Calculated properties

Formula	Case	Method	Remark	SAM formation energy per molecule vs the unfunctionalized surface and gas-phase precursor (negative if exothermic) [eV]
clean rutile SnO2(110)	ordered monolayer of the phosphonic acid C8H19O3P (R-PO(OH)2 → RPO3H* + H*, R = octyl, H* on a surface anion), 4.66 × 10¹⁴ molecules/cm², 2 per cell	r2SCAN+rVV10 on rev-vdW-DF2 geometries	not checked against measurements; sensitive to the slab's thickness; not every molecule is bonded to the surface; a proton has passed between the heads, so the equation gives their average form	-3.45